First-principles data

| Formula | Functional | Remark | 0 K thermochemical threshold energy [eV] |
|---|---|---|---|
| dissociative electron capture by AsF yielding As⁻ + F in the gas phase | PBE0-D3(BJ)//ωB97X-D3(BJ) | not checked against measurements | 3.37 |
| GeH(GeH3)⁺ + H + 2e⁻ channel in electron ionization of gaseous GeH2(GeH3) | PBE0-D3(BJ)//ωB97X-D3(BJ) | not checked against measurements | 10.61 |
| gas-phase dissociative ionization e⁻ + TaCl4(OSiMe3) → TaCl4 + OSiMe3⁺ (rearranged) + 2 e⁻ | PBE0-D3(BJ)//ωB97X-D3(BJ) | not checked against measurements | 10.86 |
| reaction Mo(CO)3(g) + e⁻ → Mo(CO)2(g) + CO⁺(g) + 2e⁻ | PBE0-D3(BJ)//ωB97X-D3(BJ) | not checked against measurements; a ground state's spin is unsure | 16.67 |
| gas-phase dissociative ionization e⁻ + Hf(SiMe3)Cl3 → HfCl3⁺ + SiMe3 + 2 e⁻ | r²SCAN-D4//ωB97X-D3(BJ) | not checked against measurements | 10.30 |
| the gas-phase dissociative electron attachment e⁻ + SiHClBr → SiHBr + Cl⁻ | ωB97M-V//ωB97X-D3(BJ) | not checked against measurements | -0.35 |
| the gas-phase dissociative ionization e⁻ + ZnMe(OMe) → Zn(OMe)⁺ + CH3 + 2 e⁻ | CCSD(T)//ωB97X-D3(BJ) | not checked against measurements | 11.64 |
| the gas-phase dissociative electron attachment e⁻ + HfCp(NH2) → HfCp⁻ + NH2 | B2GP-PLYP-D3(BJ)//ωB97X-D3(BJ) | not checked against measurements; spin-contaminated | 4.24 |
| SiHBrI + F⁻ channel of DEA to gaseous SiHFBrI | PBE0-D3(BJ)//ωB97X-D3(BJ) | not checked against measurements | 2.91 |
| gas-phase electron-impact dissociative ionization Ir(O2CH) + e⁻ → O2CH⁺ (rearranged) + Ir + 2e⁻ | CCSD(T)//ωB97X-D3(BJ) | not checked against measurements; a ground state's spin is unsure | 10.72 |
| gas-phase dissociative electron attachment e⁻ + SnEt4 → SnEt3 + C2H5⁻ | ωB97M-V//ωB97X-D3(BJ) | not checked against measurements | 3.01 |
| gas-phase reaction e + Zr(NH2) → Zr⁺ + NH2 + 2e | B2GP-PLYP-D3(BJ)//ωB97X-D3(BJ) | not checked against measurements; a ground state's spin is unsure; spin-contaminated; an atom's spin-orbit lowering may be too small | 10.45 |
| gas-phase electron-impact dissociative ionization TeCl(NCO) + e⁻ → Cl⁺ + Te(NCO) + 2e⁻ | CCSD(T)//ωB97X-D3(BJ) | not checked against measurements | 15.44 |
| gas-phase dissociative attachment (e + Y(NH2)2 → NH2⁻ + Y(NH2)) | ωB97M-V//ωB97X-D3(BJ) | not checked against measurements | 2.91 |
| gas-phase dissociative electron attachment e⁻ + ZnMe(OiPr) → Zn(OiPr) + CH3⁻ | r²SCAN-D4//ωB97X-D3(BJ) | not checked against measurements | 3.12 |
| the gas-phase dissociative ionization e⁻ + GaH(OH)2 → GaH(OH)⁺ + OH + 2 e⁻ | B2GP-PLYP-D3(BJ)//ωB97X-D3(BJ) | not checked against measurements | 11.72 |